clean (100) surface of silicon with p(2×2) ordering of buckled dimers, surface Si atom (bonded to 3 Si, and to Ga of the adsorbate; 0.1 Å below the adsorbate-free surface's top heavy atom) beside reacted GaCl3 (split into Ga (on Si) and 3 × Cl (on Si)), at a coverage of 0.85/nm² | r2SCAN ΔSCF on r2SCAN+rVV10 geometries (remark: its lab check passed, but had no case like this; other products may be lower) | Si 2p3/2 core-electron binding energy (CEBE) from the adsorbate-free substrate's vacuum level on a scale anchored to one measured line 103.81 eV | Si 2p3/2 core-level shift with respect to the substrate line -0.44 eV | initial-state Si 2p3/2 chemical shift referenced to the substrate signal -0.41 eV | final-state component of the Si 2p3/2 CLS (referenced to the substrate line) -0.03 eV